First-principles data

| crystal | case | method | remark | adsorption energy E_ads of the reactant (negative = exothermic) [eV] | E_rxn (non-interacting reactants to non-interacting products) [eV] | energy of reaction with all products still adsorbed, relative to the isolated reactants [eV] | ΔE_des (gaseous product) [eV] |
|---|---|---|---|---|---|---|---|
| Si(100)-(2×1), with one OH and one H on each dimer, and every OH on the same side of the row | reaction O-H* + SiH2Cl2 → O-SiH2Cl* + HCl (first ligand exchange), 1.18 nm² cell | HSE06-D3(BJ)//r2SCAN+rVV10 | not checked against measurements | -0.56 | -0.43 | -0.69 | 0.26 |